Computed values

Task: estimate the SevenNet-l3i5+D3(BJ) (machine-learned potential) result for tetragonal BeSiSb$_2$ [I-42d, no. 122].
Answer: lowest zone-center optical phonon frequency (negative if imaginary) 84.83 cm⁻¹

Q: What does PET-OMat-S (machine-learned potential) give for La2Pt3NiIn2 [P3m1]?
A: The lowest zone-center optical phonon frequency (negative if imaginary) is 49.11 cm⁻¹.

Task: estimate the PET-OMAD-S (machine-learned potential) result for tetragonal Ta$_2$Ru$_3$IrAl$_2$ [P4mm, no. 99].
Answer: lowest zone-center optical phonon frequency (negative if imaginary) 68.79 cm⁻¹

Q: What does SevenNet-0 (machine-learned potential) give for tetragonal Mn$_2$FeCo [I-4m2, no. 119]?
A: The lowest zone-center optical phonon frequency (negative if imaginary) is 123.2 cm⁻¹.

Task: estimate the PET-OMat-S (machine-learned potential) result for tetragonal Hf$_5$PtZn$_4$ [P4/mmm, no. 123].
Answer: lowest zone-center optical phonon frequency (negative if imaginary) 43.93 cm⁻¹

Task: estimate the PET-OMat-S (machine-learned potential) result for trigonal Mn$_2$SnF$_6$ [P-31m, no. 162].
Answer: lowest zone-center optical phonon frequency (negative if imaginary) 82.40 cm⁻¹

Q: What does SevenNet-l3i5+D3(BJ) (machine-learned potential) give for trigonal SnP$_2$O$_6$F$_2$ [P-3, no. 147]?
A: The lowest zone-center optical phonon frequency (negative if imaginary) is 109.8 cm⁻¹.

Q: What does DFT (PBEsol) give for hexagonal Sc$_3$PtZn$_3$Si$_2$ [P-62m, no. 189]?
A: The lowest zone-center optical phonon frequency (negative if imaginary) is 110.1 cm⁻¹.

Q: What does DFT (PBEsol) give for cubic MgRuCoSi [F-43m, no. 216]?
A: The lowest zone-center optical phonon frequency (negative if imaginary) is 212.4 cm⁻¹.

Task: estimate the WC result for orthorhombic LiVF$_4$ [Cmmm, no. 65].
Answer: lowest zone-center optical phonon frequency (negative if imaginary) 90.29 cm⁻¹

Q: What does rVV10 give for FeCoTe4 [P2/m]?
A: The lowest zone-center optical phonon frequency (negative if imaginary) is 65.25 cm⁻¹.

Task: estimate the rVV10 result for PtTeCl2 [P-1].
Answer: lowest zone-center optical phonon frequency (negative if imaginary) 66.04 cm⁻¹

Task: estimate the DFT (PBEsol) result for Au3ZnSn3 [R-3].
Answer: lowest zone-center optical phonon frequency (negative if imaginary) 17.93 cm⁻¹

Task: estimate the MACE-MPA-0 (machine-learned potential) result for monoclinic ordered Hf$_{0.5}$Ti$_{0.5}$Ni [P2$_1$/m, no. 11].
Answer: lowest zone-center optical phonon frequency (negative if imaginary) 77.49 cm⁻¹

Task: estimate the PET-OMat-S (machine-learned potential) result for rhombohedral Pt$_3$Cu$_4$ [R3m, no. 160].
Answer: lowest zone-center optical phonon frequency (negative if imaginary) 34.08 cm⁻¹

Q: What does SevenNet-l3i5 (machine-learned potential) give for tetragonal Ho$_2$PdZn [P4/mmm, no. 123]?
A: The lowest zone-center optical phonon frequency (negative if imaginary) is 59.60 cm⁻¹.

Task: estimate the PET-OMat-S (machine-learned potential) result for monoclinic Fe$_3$Ni$_7$ [C2/m, no. 12].
Answer: lowest zone-center optical phonon frequency (negative if imaginary) 121.2 cm⁻¹

Q: What does DFT (PBEsol) give for MgPt5Zn4 [P4/mmm]?
A: The lowest zone-center optical phonon frequency (negative if imaginary) is 43.22 cm⁻¹.

Q: What does EAM (force field) give for orthorhombic Ni$_6$Cu$_5$Al [Immm, no. 71]?
A: The lowest zone-center optical phonon frequency (negative if imaginary) is 108.5 cm⁻¹.

Q: What does DFT (PBEsol) give for monoclinic KGeF$_2$Cl [P2$_1$/m, no. 11]?
A: The lowest zone-center optical phonon frequency (negative if imaginary) is 37.53 cm⁻¹.

Task: estimate the PET-OMAD-S (machine-learned potential) result for hexagonal TaAu$_5$ [P-62m, no. 189].
Answer: lowest zone-center optical phonon frequency (negative if imaginary) 60.93 cm⁻¹

Q: What does DFT (PBEsol) give for Ni3AuInBi [P3m1]?
A: The lowest zone-center optical phonon frequency (negative if imaginary) is 41.73 cm⁻¹.

Q: What does DFT (PBEsol) give for Hf4C2AsTe [P-6m2]?
A: The lowest zone-center optical phonon frequency (negative if imaginary) is 75.59 cm⁻¹.

Q: What does DFT (PBEsol) give for Mg4YAg [Pmma]?
A: The lowest zone-center optical phonon frequency (negative if imaginary) is 74.13 cm⁻¹.

Q: What does DFT (PBEsol) give for tetragonal Hf$_3$Zr$_2$CN$_4$ [I4mm, no. 107]?
A: The lowest zone-center optical phonon frequency (negative if imaginary) is 94.08 cm⁻¹.

Q: What does PET-OMat-S (machine-learned potential) give for trigonal Ni$_2$AgIn [P-3m1, no. 164]?
A: The lowest zone-center optical phonon frequency (negative if imaginary) is -32.77 cm⁻¹.

Q: What does DFT (PBEsol) give for CaNi2In2 [C2/m]?
A: The lowest zone-center optical phonon frequency (negative if imaginary) is 111.8 cm⁻¹.

Task: estimate the PET-MAD-S 1.6 (machine-learned potential) result for hexagonal Au$_2$Sn$_3$ [P6$_3$/mmc, no. 194].
Answer: lowest zone-center optical phonon frequency (negative if imaginary) 23.47 cm⁻¹

Q: What does DFT (PBEsol) give for tetragonal ScRu$_2$Ga$_2$ [P4/mbm, no. 127]?
A: The lowest zone-center optical phonon frequency (negative if imaginary) is 11.67 cm⁻¹.

Q: What does DFT (PBEsol) give for Pt2Ni8Ga [C2/m]?
A: The lowest zone-center optical phonon frequency (negative if imaginary) is 109.1 cm⁻¹.

Task: estimate the PET-OMat-S (machine-learned potential) result for rhombohedral Ag$_4$CuS$_2$ [R-3m, no. 166].
Answer: lowest zone-center optical phonon frequency (negative if imaginary) 31.67 cm⁻¹

Task: estimate the MACE-MPA-0 (machine-learned potential) result for Ru2CuAl3 [Cmmm].
Answer: lowest zone-center optical phonon frequency (negative if imaginary) 122.2 cm⁻¹